{"formula": "cubic Al", "sg": "Fm-3m", "case": "random substitution of aluminum by bromine, c = 5.8/100 per lattice site", "xc": "DFT-PBEsol", "remark": "the lattice partly rebuilt itself on relaxing; a cell changed shape, which a film might not allow", "shortest distance from Br to the nearest Br [Å]": 3.05, "shortest distance from Br to the nearest Al [Å]": 2.44, "shortest distance from Al to the nearest Al [Å]": 2.60}